Q: What does PBE0-D3(BJ)//ωB97X-D3(BJ) give for gas-phase GaH(AsH₃) fragmentation yielding GaH and AsH₃ (remark: not checked against measurements)?
A: The BDE(0 K) is 0.25 eV.

Task: estimate the rev-vdW-DF2//r2SCAN+rVV10 result for (benzene)(1,3-cyclohexadiene)ruthenium adsorbed on dried amorphous SiO2, with strained, exposed Si and 1.4 free OH per nm² (0.69 intact molecules per nm²) (remark: the same calculation in r2SCAN+rVV10 missed its lab check; one small patch, and a learned potential made the glass; the surface is metastable, as it has a lower form).
Answer: adsorption energy (negative if bound) -0.92 eV

Q: What does ωB97M-V//ωB97X-D3(BJ) give for the breakup of the free W(CO)₂(NO)⁻ ion into separated W(CO)₂ and NO⁻ fragments (remark: not checked against measurements; unsure, as CCSD(T) disagrees; a ground state's spin is unsure; spin-contaminated)?
A: The E_diss at 0 K is 4.68 eV.

Q: What does PW6B95-D3(BJ)//ωB97X-D3(BJ) give for the reactant complex of the gas-phase reaction HfCpCl3 + Si(NH2)(OSiH3)3 → Hf(NHSi(OSiH3)3)Cl3 + CpH (singlet; second reactant: a molecular model of an amino group on oxide; surface modeled: silicon oxynitride) (remark: not checked against measurements)?
A: The enthalpy at 298 K with respect to the infinitely separated reactants is -106.7 kJ mol⁻¹.

Q: What does r²SCAN give for the Σ11 (332)[1-10] symmetric tilt grain boundary in diamond-cubic Ge (remark: may depend on the cell's size)?
A: The radius of the largest interstitial hole, to the nearest nucleus is 2.76 Å.

Task: estimate the scalar-relativistic CCSD(T) result for a neutral Ge atom interacting with a neutral Tl atom in vacuum (lowest-energy electronic solution found, classical scattering integral over the repulsive part of the pair potential, energy as E_CM) (remark: not checked against measurements).
Answer: diffusion cross-section Q⁽¹⁾ at E = 100 eV 4.87 Å² and diffusion cross-section Q⁽¹⁾ at E = 300 eV 3.19 Å²

Q: What does ωB97M-V//ωB97X-D3(BJ) give for the gas-phase ion-pair formation e⁻ + MoO(OH) → MoO⁺ + OH⁻ + e⁻ (remark: not checked against measurements; a ground state's spin is unsure)?
A: The thermodynamic threshold (T = 0 K) is 10.78 eV.

Task: estimate the HSE06 on r2SCAN geometries result for an In atom (bonded to 5 O and 1 H; to 6 O without the defect; 2.14 Å from the defect) at an O vacancy holding two H (charge 0; as two H on metals; the missing O was bonded to 3 In and 1 Zn; nearest metals In at 2.1 Å, In at 2.3 Å, Zn at 2.3 Å, In at 2.4 Å and Zn at 2.9 Å) in a-InGaZnO₄ (remark: such values missed their lab check, which had only other elements; a learned potential made the glass; includes a lasting rearrangement of the glass).
Answer: ¹¹⁵In nuclear quadrupole coupling constant (C_Q) 203 MHz